Computed values

formula & symmetry & method & formation enthalpy [eV per atom] & lab value \\
\hline
rubidium chromium nitride (RbCrN$_{2}$) & Fd$\bar{3}$m & DFT-r2SCAN & -0.6 & - \\
titanium cobalt tin telluride (Ti$_{2}$Co$_{2}$SnTe) & P$\bar{4}$m2 & r²SCAN+rVV10 & -0.6 & - \\
CaPt2O5 & Cmcm & DFT-HSE06 & -1.1 & - \\
KTlBaZn$_{2}$Si$_{2}$Te$_{8}$ & P222 & DFT-HSE06 & -0.7 & - \\
GeVO$_{3}$ & R$\bar{3}$ & r²SCAN+U & -2.0 & - \\
RbNaHgSnTe$_{4}$ & I$\bar{4}$ & DFT-r2SCAN & -0.6 & - \\
BaGa4O7 & C2/c & DFT-r2SCAN & -2.3 & - \\
Y2PtB3C3Bi & R3 & DFT-r2SCAN & -0.5 & - \\
silver cobaltite (AgCoO$_{2}$) & R$\bar{3}$m & r²SCAN+U & -0.8 & - \\
Al3Ti5N9H2 & R3m & DFT-r2SCAN & -1.5 & - \\
boron nitride (BN) & P6$_{3}$mc & DFT-r2SCAN & -1.1 & BN (phase not stated): formation enthalpy = -60.7 kcal/mol, or -1.32 eV/atom (powder, 298 K, combustion calorimetry) \\
Pd4H3 & Cmmm & DFT-PBEsol & -0.2 & - \\
NdCrMnB6 & Imm2 & DFT-r2SCAN & -0.5 & - \\
Cs3H2I & P-3m1 & r²SCAN+rVV10 & -0.8 & - \\
thallium metaniobate (TlNbO$_{3}$) & R3m & DFT-r2SCAN & -2.3 & - \\
calcium lanthanum germanide (Ca$_{3}$LaGe$_{4}$) & Imm2 & DFT-r2SCAN & -0.8 & - \\